First-principles data

crystal; symmetry; case; functional; remark; result; observed
SnHgLi2Se4; I-42m; -; DFT-r2SCAN; -; formation energy -0.80 eV per atom; -
Li2GeWO6; R3; -; DFT-PBEsol; -; formation energy -2.08 eV per atom; -
Sr4SiI4; C2/m; start: r²SCAN; G0W0 from r2SCAN; -; "least direct gap by G0W0 from r2SCAN 1.50 eV; excess of the least direct gap over the band gap by G0W0 from r2SCAN 0.06 eV"; -
Sm3LiSiS7; P6_3; -; r2SCAN+rVV10; without LO-TO splitting; highest zone-center phonon frequency 566 cm⁻¹; -
Sr2ZrO4; Pbca; -; DFT-r2SCAN; -; static dielectric constant 25.7; -
RbB2F7; C2; -; DFT-HSE06; -; computed least direct gap 10.34 eV; -
NiSe6I2; P-1; -; DFT-HSE06; -; computed least direct gap 1.56 eV; -
Be2CuBS4; Pmn2_1; -; DFT-HSE06; -; computed least direct gap 3.85 eV; -
Lu2GeTe; R-3m; -; r2SCAN+rVV10; -; "density 8.95 g/cm³; energy above competing phases -41 meV/atom; cohesive energy 5.21 eV/atom; states at Fermi level 0.11 per eV per atom"; -
PdGe; P2_13; -; DFT-r2SCAN; -; "share of sunlight that a flat surface absorbs 36 %; plasmonic quality −ε1/ε2 at 633 nm 0.01; reflectance at 633 nm 61 %; transmittance of daylight through a film 10 nm thick 15 %; contrast of the reflectance between polarisations at 633 nm 0 points; mean ε2 of the transitions between bands from 800 to 2500 nm 53.2"; -
BiGeO2(AsO4); P1; -; DFT-HSE06; -; computed band gap 5.17 eV; -
SnInAu2Li4; I-42d; -; DFT-r2SCAN; -; ratio of the second-greatest to the greatest of the three principal plasma energies 1; -
BaS2C2N2; C2/c; -; DFT-r2SCAN; -; electronic permittivity by r2SCAN 3.14; -
K4Ti3S14; C2/c; -; r2SCANh; -; net magnetic moment 0.00 μB per atom; -
NiP; Pbca; -; r2SCAN+rVV10; -; "spin polarisation of the current, negative for the minority spin 0.0 %; root-mean-square Fermi velocity 3.41 10⁵ m/s; lowest plasma frequency of any direction 2.38 eV; resistivity times mean free path 26.6 10⁻¹⁶ Ω m²; resistivity times mean free path, along the best axis 23.0 10⁻¹⁶ Ω m²; resistivity times mean free path, along the worst axis 29.3 10⁻¹⁶ Ω m²"; -
CaIn6Sn; Fm-3m; -; DFT-r2SCAN; -; "width of the hyperbolic range of photon energy 0.00 eV; chroma C* 1; lightness L* 95; redness a* -1; yellowness b* 1; least plasma energy over polarisations 6.68 eV"; -
CuLi4SbO5; C2/m; -; DFT-r2SCAN; -; electronic permittivity by r2SCAN 3.65; -
CdNi6MgN2; Fm-3m; temperature: 300; PET-OMat, anharmonic (SCPH), static frequency at 300 K, on a structure that the potential relaxed and DFT didn't; -; static frequency of the lowest optical mode at Γ at 300 K by SCPH in a learned potential 79 cm⁻¹; -
RaTeI; Pnma; -; r2SCAN+rVV10; -; volume 41.5 Å³ per atom; -
TiZnF6; Fm-3m; -; DFT-r2SCAN; without LO-TO splitting; highest zone-center phonon frequency 682 cm⁻¹; -
GaH4N; Amm2; -; HSE06+D3; -; "computed least direct gap 4.46 eV; density 2.46 g/cm³; energy above competing phases 27 meV/atom"; GaH4N (monoclinic): density 2.361 g/cm³ (106 K, X-ray density)
Ti2BiNaO6; P4mm; -; at 0 K, r2SCAN; -; "largest clamped Pockels coefficient r 23.13 pm/V; largest clamped n³r 250.6 pm/V; clamped n³r over the permittivity along the field in the best direction 10.76 pm/V"; -
AgYS2; I4_1md; -; DFT-r2SCAN; -; net magnetic moment 0.00 μB per atom; -
rutile TaO2; -; -; r2SCAN+rVV10; -; "density 10.12 g/cm³; energy above competing phases 84 meV/atom; cohesive energy 7.53 eV/atom; states at Fermi level 0.37 per eV per atom"; density 10 g/cm³ (tetragonal, 298 K)